Simulation summary

At the DFT-PBE level, Nd2Zn3Tl3 in #47 ((010) in-plane biaxial strain of +1.6%) shows a maximum first-shell bond length around zinc of 3.460 Å and a strain component in the direction normal to (010) of -2.124 %.

According to DFT-PBE, Ca2PtZn in #38 (uniaxial strain ε = +0.8% along [010]) has a maximum first-shell bond length around zinc of 2.570 Å and a ⟨ε⊥⟩ of -0.233 %.

At the DFT-r2SCAN level, MgZnO2 in #12 (uniaxial strain ε = +1% along [010]) shows a maximum first-shell bond length around zinc of 2.145 Å and a ⟨ε⊥⟩ of -0.243 %.

According to DFT-PBE, NaZnHCl2 in #47 (under an applied pressure of 5 GPa) has a maximum first-shell bond length around zinc of 1.674 Å and a ΔV/V of -9.702 %.

According to DFT-PBEsol, Zr4PtZn in #12 ((001) in-plane biaxial strain of +2%) has a maximum first-shell bond length around zinc of 2.912 Å and a strain component in the direction normal to (001) of -1.784 %.

According to DFT-PBEsol, CdZnW2O8 in #3 ((010) in-plane biaxial strain of +3%) has a maximum first-shell bond length around zinc of 2.235 Å and a strain component in the direction normal to (010) of -3.343 %.

At the DFT-PBEsol level, MgCdZn2O4 in #8 (uniaxial strain ε = -3% along [010]) shows a maximum first-shell bond length around zinc of 2.019 Å and a ⟨ε⊥⟩ of 1.071 %.

At the DFT-PBEsol level, Cd2ZnTe3 in #36 ((010) in-plane biaxial strain of -1%) shows a maximum first-shell bond length around zinc of 2.647 Å and a strain component in the direction normal to (010) of 0.959 %.

At the DFT-PBE level, BeZn2 in Amm2 (-1% biaxial strain in the (100) plane) shows a maximum first-shell bond length around zinc of 2.840 Å and a strain component in the direction normal to (100) of 0.757 %.

At the DFT-PBEsol level, ZnC2Se2 in #7 ((010) in-plane biaxial strain of +2.4%) shows a maximum first-shell bond length around zinc of 2.547 Å and a strain component in the direction normal to (010) of -1.630 %.

According to DFT-PBE, CdZn3Se4 in #25 ((100) in-plane biaxial strain of +3.6%) has a maximum first-shell bond length around zinc of 2.572 Å and a strain component in the direction normal to (100) of -2.420 %.

At the DFT-PBE level, NaY2Zn8In in Pmm2 (-0.8% uniaxial strain along [001]) shows a maximum first-shell bond length around zinc of 3.201 Å and a ⟨ε⊥⟩ of 0.237 %.

At the DFT-PBE level, ZnPdO2 in Pmna (+2% biaxial strain in the (010) plane) shows a maximum first-shell bond length around zinc of 2.054 Å and a strain component in the direction normal to (010) of -3.178 %.

At the DFT (LDA) level, zinc tin trioxide (ZnSnO3) in #12 (uniaxial strain ε = -1.5% along [001]) shows a maximum first-shell bond length around zinc of 1.979 Å and a ⟨ε⊥⟩ of 0.451 %.

According to DFT-PBEsol, Nb4Zn3Al6Si3 in #25 ((010) in-plane biaxial strain of +2%) has a maximum first-shell bond length around zinc of 2.943 Å and a strain component in the direction normal to (010) of -1.524 %.

At the DFT-PBE level, SrCaNi5Zn5 in Cmm2 (-3% uniaxial strain along [100]) shows a maximum first-shell bond length around zinc of 2.625 Å and a ⟨ε⊥⟩ of 0.812 %.

At the DFT-PBE level, Pt3Zn5 in #25 ((001) in-plane biaxial strain of -0.75%) shows a maximum first-shell bond length around zinc of 2.841 Å and a strain component in the direction normal to (001) of 0.793 %.

At the DFT-PBEsol level, Zn3S2Se in #44 shows a maximum first-shell bond length around zinc of 2.438 Å.